DFT results

DD-r²SCANH gives a neutral Se-on-P antisite in AlPSe3 (C2/m) (30-atom cell) a net magnetic moment of the simulation cell (spin only) of 1 Bohr magnetons and a maximum site-projected spin moment of 0.247 Bohr magnetons.

DFT-r2SCAN predicts that VMn₂Zn (110) (P4/mmm, No. 123) (t_film = 8.2 Å) (remark: doubtful) has a magnetic moment of 1.2 Bohr magnetons per atom.

DFT-PBEsol predicts that a neutral C vacancy (next to 1 Al, 3 Nb and 2 Ti) in TiAlNb2C4 (P-1) (32-atom cell) has a density of states N(E) averaged over approximately E_F ± 0.4 eV of 0.265 states/eV per atom.

v2-sregTM predicts that the point defect Al_B in Ni₂B (dinickel boride) (I4/mcm, No. 140) (12.5% Al doping) has a density of states N(E) averaged over approximately E_F ± 0.4 eV of 0.675 states/eV per atom.

DFT-HSE06 gives Li₄Sr₄BiSb₃ (I4mm, No. 107) a polycrystalline shear modulus in the Voigt-Reuss-Hill approximation of 24.96 GPa, an E_Hill of 60.34 GPa, an excess enthalpy over a mechanical mixture of P4/nmm LiSrBi and P4/nmm LiSrSb of 1.297 meV/atom, a Poisson's ratio from the Hill-averaged bulk and shear moduli of 0.209, a polycrystalline longitudinal elastic wave velocity v_l of 3.801 km s⁻¹ and an isotropic aggregate V_S of 2.306 km s⁻¹.

DFT-r2SCAN predicts that a neutral He interstitial in La2AuGa7 (P-4m2) (30-atom cell, from the pure elements) has a defect formation enthalpy ΔH_f of 2.0 eV.

DFT (LDA) predicts that V₃CrMn (C2/c, No. 15) has a density of states N(E) averaged over approximately E_F ± 0.4 eV of 0.788 states/eV per atom.

DFT-PBEsol predicts that a (001)-oriented slab of Al (aluminum) (roughly 12 angstroms thick) has a computed E_gap of 0.0 eV.

MS2 gives KNaCdSnS4 (C2) an onset energy of strong light absorption (abs. coeff. 10/μm) of 3.397 eV, an optical reflectivity at a wavelength of 589 nm of 15.87 %, an index of refraction n for 589 nm light of 2.324, an optical extinction coefficient at a wavelength of 589 nm of 0.000, an index of refraction n for 193 nm light of 1.942 and an optical extinction coefficient at a wavelength of 193 nm of 1.585.

BEEF-vdW gives the (100) surface of Cs2IrClBr5 (I4mm) (3.7 Å film) a density of states N(E) averaged over approximately E_F ± 0.2 eV of 0.917 states/eV per atom, a spin polarization near the Fermi level of -87.93 % and a maximum site-projected spin moment of 0.595 Bohr magnetons.

DFT-PBEsol gives Zr₂TiGa₂ (101) (P4/mbm, No. 127) (t_film = 6.6 Å) a magnetic moment of 0.0 Bohr magnetons per atom.

TPSS predicts that HfTiRu₆C (F4̄3m, No. 216) has a computed E_gap of 0.0 eV.

DFT-PBEsol gives the neutral point defect Heᵢ in Eu₂H₃Br (P3̄m1, No. 164) (24-atom simulation cell) a largest displacement magnitude among host-lattice atoms of 0.180 angstrom.

DFT (LDA) gives the neutral point defect Au_Y (next to 4 Al and 3 Au) in Y₄Au₃Al (Pmm2, No. 25) (32-atom simulation cell) a density of states N(E) averaged over approximately E_F ± 0.4 eV of 0.808 states/eV per atom.

DFT-r2SCAN predicts that Nb₃Mo₃Si₂ (R32, No. 155) has a cell parameter a of 7.047 angstrom, a c lattice constant of 8.646 angstrom, a volumetric mass density of 8.342 g cm⁻³, an average nearest-neighbor distance of 2.565 angstrom and a mean Nb–neighbor distance (14 nearest neighbors) of 2.899 angstrom.

DFT-r2SCAN gives the neutral point defect V_In (site 1 of 3) in ordered Sc₀.₁₂₅In₀.₇₅Ga₀.₁₂₅N (C2/m, No. 12) (32-site supercell, all Δμ = 0 relative to the elemental phases) a defect formation enthalpy ΔH_f of 5.0 eV.